Computed values

Mg3CdSnSiO8 (R3m) by r²SCAN → mixing energy relative to Mg$_{4}$SnSiO$_{8}$ and Cd$_{4}$SnSiO$_{8}$ in the F$\bar{4}$3m structure 36.58 meV per atom